Calculated properties

When Y2CuO2I3 (space group Pm) is calculated with r2SCAN+rVV10, the total magnetic moment per atom is 0.00 μB per atom.

We ran r2SCAN+rVV10 on Sn2GeS6 (space group P-31m) and found that its total magnetic moment per atom is 0.00 μB per atom.

When Mg2NbN3 (space group Immm) is calculated with r²SCAN, the total magnetic moment per atom is 0.00 μB per atom.

We ran r²SCAN on sodium tetrafluoroantimonate (space group Cmm2) and found that its total magnetic moment per atom is 0.00 μB per atom.

We ran r²SCAN on LiCuCl2 (space group R-3m) and found that its total magnetic moment per atom is 0.00 μB per atom.

We ran GGA-PBE on LuTiRu2 (space group Fm-3m) and found that its total magnetic moment per atom is 0.00 μB per atom.

We ran r²SCAN on HfTiN2 (space group Pmmn) and found that its total magnetic moment per atom is 0.00 μB per atom.

We ran r²SCAN on CaPtGe3 (space group I4mm) and found that its total magnetic moment per atom is 0.00 μB per atom.

We ran r²SCAN on Y3Cu4Si4 (space group Immm) and found that its total magnetic moment per atom is 0.00 μB per atom.

When CaBeF4 (space group P6222) is calculated with r²SCAN, the total magnetic moment per atom is 0.00 μB per atom.

We ran r²SCAN on LiSr2IO6 (space group C2/m) and found that its total magnetic moment per atom is 0.00 μB per atom.

We ran r²SCAN on LaCo2Ge2 (space group I4/mmm) and found that its total magnetic moment per atom is 0.00 μB per atom.

We ran r²SCAN on ZrCoNiSi2 (space group P4/nmm) and found that its total magnetic moment per atom is 0.00 μB per atom.

We ran r²SCAN on Ba2Pt (space group R-3m) and found that its total magnetic moment per atom is 0.00 μB per atom.

We ran r2SCAN+rVV10 on TiSnF6 (space group P-1) and found that its total magnetic moment per atom is 0.00 μB per atom.

We ran r²SCAN on C15 HfW2 (space group Fd-3m) and found that its total magnetic moment per atom is 0.00 μB per atom.

When YZrBi (space group P4/nmm) is calculated with GGA-PBE, the total magnetic moment per atom is 0.00 μB per atom.

We ran r²SCAN on CsNb2S4 (space group P-6m2) (remark: the magnetic order is undecided) and found that its total magnetic moment per atom is 0.00 μB per atom.

When LuPdAu2 (space group P4/mmm) is calculated with GGA-PBEsol, the total magnetic moment per atom is 0.00 μB per atom.

When CsSiBr3 (space group P21/m) is calculated with r2SCAN+rVV10, the total magnetic moment per atom is 0.00 μB per atom.

We ran r²SCAN on Tb2YNi2 (space group C2/m) (remark: 4f moments left out) and found that its total magnetic moment per atom is 0.07 μB per atom.

When MnP-type IrSi (space group Pnma) is calculated with r²SCAN, the total magnetic moment per atom is 0.00 μB per atom.

When Rb2HfI6 (space group P-3) is calculated with rev-vdW-DF2, the total magnetic moment per atom is 0.00 μB per atom.

We ran r2SCAN+rVV10 on ceria (CeO2) (space group Fm-3m) and found that its total magnetic moment per atom is 0.00 μB per atom.

We ran GGA-PBE on CaB2 (space group P6/mmm) and found that its total magnetic moment per atom is 0.00 μB per atom.

We ran r²SCAN on Gd3Y2Pt2Pb (space group I-42m) (remark: the magnetic order is undecided) and found that its total magnetic moment per atom is 2.98 μB per atom.

We ran r²SCAN on La2MgSnO6 (space group R-3) and found that its total magnetic moment per atom is 0.00 μB per atom.

When LaY (space group P4/nmm) is calculated with GGA-PBE, the total magnetic moment per atom is 0.00 μB per atom.

We ran r²SCAN on Cu3PS4 (space group P63mc) and found that its total magnetic moment per atom is 0.00 μB per atom.

We ran r²SCAN on MoGaAl4 (space group C2221) and found that its total magnetic moment per atom is 0.00 μB per atom.

We ran r2SCAN+rVV10 on CsAgCu2S2 (space group C2/m) and found that its total magnetic moment per atom is 0.00 μB per atom.

We ran r²SCAN on MgPt2Au (space group P2/m) and found that its total magnetic moment per atom is 0.00 μB per atom.